Simulation summary

orthorhombic CeIr2Sn2 (space group Cmme) by PBEsol -> D(E) averaged from about 0.4 eV below to about 0.4 eV above EF 1.935 states/eV per atom, near-EF spin polarization 49.06 %, largest local magnetic moment (spin contribution) 0.653 μ_B
orthorhombic LiIrSn4 (space group Fmmm), Cu_Li defect, 1 in 4 by SOGGA -> D(E) averaged from about 0.4 eV below to about 0.4 eV above EF 0.256 states/eV per atom
monoclinic Y4Ir4Ga (space group C2/m), neutral Va_Y defect (7-fold site), 27-atom cell by BEEF-vdW -> D(E) averaged from about 0.4 eV below to about 0.4 eV above EF 0.577 states/eV per atom
monoclinic Co3CuNi4 (space group P2/m) by r²SCAN -> D(E) averaged from about 0.4 eV below to about 0.4 eV above EF 0.924 states/eV per atom, near-EF spin polarization -70.19 %, largest local magnetic moment (spin contribution) 1.929 μ_B
rhombohedral ordered ScP0.5As0.5 (space group R-3m) by HISS -> D(E) averaged from about 0.4 eV below to about 0.4 eV above EF 0.067 states/eV per atom
hexagonal Y2Pt3Cu (space group P6_3/mmc) by r2SCAN+SOC -> D(E) averaged from about 0.4 eV below to about 0.4 eV above EF 0.414 states/eV per atom
tetragonal PtAu2Cu4 (space group I4/mmm), Al_Pt defect, 1 in 4 by PBEsol -> D(E) averaged from about 0.4 eV below to about 0.4 eV above EF 0.339 states/eV per atom
tetragonal Hf5Te4 (space group I4/m), Ru_Hf defect (12-fold site), 1 in 15 by PBEsol -> D(E) averaged from about 0.4 eV below to about 0.4 eV above EF 0.601 states/eV per atom
monoclinic La3Co2Ni4 (space group C2/m) by LDA -> D(E) averaged from about 0.4 eV below to about 0.4 eV above EF 0.966 states/eV per atom
tetragonal Sc3AuIn2 (space group P4/mmm), Sn_In defect, 1 in 8 by optB88-vdW -> D(E) averaged from about 0.4 eV below to about 0.4 eV above EF 0.891 states/eV per atom
NbW3S6Se2 (space group P3m1), neutral Nb vacancy, 48-atom cell by r2SCAN-L -> D(E) averaged from about 0.4 eV below to about 0.4 eV above EF 0.157 states/eV per atom
Cu3Au-type NbIr3, Mg_Ir defect, 1 in 24 by r2SCAN+SOC -> D(E) averaged from about 0.4 eV below to about 0.4 eV above EF 0.417 states/eV per atom